hydroxylated α-Al2O3(0001), with 15.3 bridging OH per nm², C atom (bonded to H, O and 2 C) of intact adsorbed AlMe2(OiPr), coverage 0.73 per nm² by r2SCAN ΔSCF on r2SCAN+rVV10 geometries (remark: not checked against measurements) -> C 1s core-level shift with respect to C bound to H, O and 2 C in gas-phase dimethylaluminum isopropoxide -1.37 eV, initial-state part of the C 1s shift (relative to C bonded to H, O and 2 C in gaseous AlMe2(OiPr)) -0.59 eV, final-state (screening) part of the C 1s shift (relative to C bonded to H, O and 2 C in gaseous AlMe2(OiPr)) -0.78 eV
bare a-InGaZnO$_{4}$, C atom (bonded to 2 C and N) of intact adsorbed aniline, coverage 0.86 per nm² by PBEsol ΔSCF on r2SCAN+rVV10 geometries (remark: not checked against measurements; one small patch, and a learned potential made the glass) -> ΔE$_{B}$(C 1s) relative to C bound to N and 2 C in aniline(g) 0.64 eV
bare monoclinic HfO2(-111), C atom (bonded to H, 2 C and Hf; one of 5 alike) of intact adsorbed HfCp(NMe2)3, coverage 0.76 per nm² by HSE06 ΔSCF on r2SCAN+rVV10 geometries (remark: not checked against measurements) -> ΔE$_{B}$(C 1s) vs. C bonded to H, 2 C and Hf in HfCp(NMe2)3(g) -0.21 eV
α-cristobalite SiO$_{2}$(101) with 4.9 Q³ silanols/nm², C atom (in a molecule with no bond to the surface; bonded to 3 H and N; one of 2 alike) of intact adsorbed SiMe3(NMe2), coverage 0.61 per nm² by HSE06 ΔSCF on r2SCAN+rVV10 geometries (remark: not checked against measurements) -> E$_{B}$(C 1s) − E$_{B}$(C 1s of C bonded to 3 H and one N in SiMe3(NMe2) gas) 0.05 eV
Mo(110), with half a layer of O in threefold hollows (2×1), C atom (bonded to O and Mo; one of 5 alike) of intact adsorbed Mo(CO)6, coverage 0.89 per nm² by r2SCAN ΔSCF on r2SCAN+rVV10 geometries (remark: not checked against measurements; at best metastable, as a reacted form is lower) -> chemical shift ΔE$_{b}$ of the C 1s photoelectron line after adding the work function of the surface without adsorbates, taking C attached to O and Mo in gas-phase Mo hexacarbonyl as zero -2.14 eV, initial-state part of the C 1s shift (relative to C bonded to O and Mo in gaseous hexacarbonylmolybdenum, after adding the adsorbate-free surface's work function) -0.05 eV, final-state (screening) part of the C 1s shift (relative to C bonded to O and Mo in gaseous hexacarbonylmolybdenum, after adding the adsorbate-free surface's work function) -2.09 eV
bare AlN(10-10), C atom (bonded to 3 H and Si; C-Si 1.85 Å) of intact adsorbed SiMe2(NMe2)2, coverage 1.08 per nm² by r2SCAN ΔSCF on r2SCAN+rVV10 geometries (remark: not checked against measurements; at best metastable, as a reacted form is lower) -> change in C 1s binding energy from that of C bonded to one Si and 3 H in bis(dimethylamino)dimethylsilane vapour 0.40 eV, initial-state shift ΔE$_{init}$(C 1s) relative to C bonded to 3 H and Si in a free SiMe2(NMe2)2 molecule 1.59 eV, C 1s core-level shift due to final-state relaxation (reference: carbon attached to 3 H and one Si in an isolated SiMe2(NMe2)2 molecule) -1.19 eV
SiO$_{2}$/4H-SiC (polar faces), C atom (bonded to 1 C at 1.73 Å and 4 Si at 1.88 to 1.92 Å; 2.7 Å from the defect's centre; 1.4 Å into the 4H-SiC from the interface at the Si face (0001) of 4H-SiC) at interstitial H (charge +1; 0.6 Å into the amorphous SiO2 from the interface at the Si face (0001) of 4H-SiC) in a stack by PBEsol ΔSCF on HSE06 geometries (remark: atoms' shifts narrowly missed their lab check; one small model of the interface) -> C 1s binding energy minus its average over interior sites of the 4H-SiC without the defect 1.47 eV, initial-state part of ΔE$_{B}$(C 1s) w.r.t. the mean E$_{B}$ of interior sites in 4H-SiC with the defect absent 1.47 eV, C 1s binding energy shift due to final-state effects, relative to the average inside the 4H-SiC with the defect absent 0.00 eV
bare Ir(111), C atom (bonded to O and Co, and to 3 Ir of the surface) of intact adsorbed CoCp(CO)2, coverage 0.98 per nm² by r2SCAN ΔSCF on r2SCAN+rVV10 geometries (remark: not checked against measurements; partly dissociated, with a bond stretched by over 18%; at best metastable, as a reacted form is lower) -> ΔE$_{B}$(C 1s) relative to C bound to O and Co in CoCp(CO)2 gas after adding Φ of the adsorbate-free surface -2.20 eV, initial-state part of the C 1s shift (relative to C bonded to O and Co in gaseous CoCp(CO)2, after adding the adsorbate-free surface's work function) 1.19 eV, final-state (screening) part of the C 1s shift (relative to C bonded to O and Co in gaseous CoCp(CO)2, after adding the adsorbate-free surface's work function) -3.39 eV
clean Rh(111), C atom (in C2H6N; bonded to 3 H and N; one of 2 alike) of the adsorbed product of the step Hf(NMe2)4 → Hf(NMe2)3* + NMe2*, coverage 1.01 per nm² by PBEsol ΔSCF on r2SCAN+rVV10 geometries (remark: not checked against measurements; the product may have lower forms) -> ΔBE(C 1s) vs. C bonded to 3 H and N in Hf(NMe2)4(g) after adding Φ of the adsorbate-free surface -0.57 eV
bare Ru(0001), C atom (bonded to 2 H and C, and to 2 Ru of the surface) of intact adsorbed (2,4-dimethylpentadienyl)(ethylcyclopentadienyl)ruthenium, coverage 0.99 per nm² by r2SCAN ΔSCF on r2SCAN+rVV10 geometries (remark: not checked against measurements; partly dissociated, with a bond stretched by over 18%) -> core-level C 1s binding-energy shift (relative to C bonded to 2 H, C and Ru in gaseous Ru(EtCp)(dmpd), after adding the adsorbate-free surface's work function) 0.35 eV, initial-state part of the C 1s shift (relative to C bonded to 2 H, C and Ru in gaseous Ru(EtCp)(dmpd), after adding the adsorbate-free surface's work function) 2.82 eV, final-state (screening) part of the C 1s shift (relative to C bonded to 2 H, C and Ru in gaseous Ru(EtCp)(dmpd), after adding the adsorbate-free surface's work function) -2.47 eV
Si(100)-(2×1), with one OH and one H on each dimer, and every OH on the same side of the row, C atom (in CH3; bonded to 3 H, and to Si of the surface) of reacted AlMe3 (split into C2H7AlO (with OH from the slab, on O) and CH3 (on Si)), coverage 0.85 per nm² by PBEsol ΔSCF on r2SCAN+rVV10 geometries (remark: not checked against measurements; other products may be lower) -> C 1s core-level shift (CLS) referenced to C coordinated by 3 H and Al in the free AlMe3 molecule -1.18 eV
β-Si3N4(0001) with 6.0 OH and 6.0 NH per nm², C atom (in C8H25HfN4; bonded to 3 H and N; C-N 1.48 Å; one of 2 alike) of reacted Hf(NMe2)4 (turned into C8H25HfN4 (with H from the slab, on O)), coverage 0.67 per nm² by PBEsol ΔSCF on r2SCAN+rVV10 geometries (remark: not checked against measurements; the surface is metastable, as it has a lower form; other products may be lower) -> core-level shift (CLS) of C 1s referenced to the C atom with 3 H and one N as nearest neighbors in an isolated Hf(NMe2)4 molecule 0.51 eV
clean Co(0001), C atom (bonded to O and Mo, and to 2 Co of the surface) of intact adsorbed Mo(CO)6, coverage 1.19 per nm² by RPBE ΔSCF on r2SCAN+rVV10 geometries (remark: not checked against measurements; at best metastable, as a reacted form is lower) -> chemical shift ΔE$_{b}$ of the C 1s photoelectron line after adding the work function of the surface without adsorbates, taking C attached to O and Mo in gas-phase Mo hexacarbonyl as zero -2.69 eV